First-principles data

a (001)-oriented N₄OTi₅ surface (space group Immm) was studied in DFT-r2SCAN, where its workfunction equals 2.23 eV.
Within DFT-r2SCAN, a (101̄2)-oriented CCrGeV surface (space group P3̄m1) is found to have a workfunction of 4.16 eV.
The (111) surface of SrPdGa3 (space group Cmcm) was studied in DFT-PBEsol, where its workfunction equals 2.80 eV.
Within DFT-r2SCAN, a (401̄)-oriented Al₅Cu₄Ni surface (space group C2/m) (no spin) is found to have a workfunction of 4.51 eV.
a (210)-oriented A15 Mo₃Pt surface (space group Pm3̄n) was studied in DFT-r2SCAN, where its workfunction equals 4.51 eV.
Within r2SCAN+rVV10, a (0001)-oriented NbSSe surface (space group P3̄m1) is found to have a workfunction of 5.68 eV.
a (011)-oriented GeNb surface (space group Immm) was studied in DFT-r2SCAN, where its workfunction equals 4.52 eV.
a (0001)-oriented Sb₃ZnZr₅ surface (space group P6₃/mcm) was studied in DFT-r2SCAN, where its workfunction equals 3.27 eV.
Within r2SCAN+rVV10, a (010)-oriented BiCTi₃ surface (space group Cmcm) is found to have a workfunction of 4.31 eV.
The (310) surface of La5InSe4 (space group I4/m) was studied in DFT-PBEsol, where its workfunction equals 2.97 eV.
Within DFT-r2SCAN, a (101̄0)-oriented Cu₃Li₃Pd surface (space group P6₃/m) is found to have a workfunction of 2.78 eV.
Within DFT-r2SCAN, a (110)-oriented Ni₃Si₄Zr₂ surface (space group Cmce) (no spin) is found to have a workfunction of 4.37 eV.
The (0001) surface of NiCu2 (space group P-3m1) (no spin) was studied in DFT-PBEsol, where its workfunction equals 5.06 eV.
Experimentally, Sb (rhombohedral, R-3m) has a work function of 4.6 eV. Within rev-vdW-DF2, a (011̄5)-oriented A7 antimony surface is found to have a workfunction of 4.56 eV.
Within DFT-r2SCAN, a (012)-oriented LaN₂Nb surface (space group Pnma) is found to have a workfunction of 2.36 eV.
a (021)-oriented Ga₅La₂Zn₃ surface (space group Ibam) was studied in DFT-r2SCAN, where its workfunction equals 4.00 eV.